Calculated properties

r²SCAN gives the (121) face of strontium titanium oxide (SrTiO3) (Ima2, No. 46) a surface formation energy of 1.24 J m-2.

r2SCAN0 gives HgSiO3 (P63/m) a total magnetic moment per atom of 0.00 μB per atom.

r2SCAN+rVV10 predicts that HgInPSe (R3m, No. 160) has an E_form of -0.31 eV atom⁻¹.

r²SCAN predicts that strontium calcium gallium iodide (SrCaGa4I8) (I-4, No. 82) has a calculated density of 4.53 g/cc, a formation energy with respect to competing phases of 126 meV/atom and a cohesive energy per atom of 2.75 eV atom⁻¹.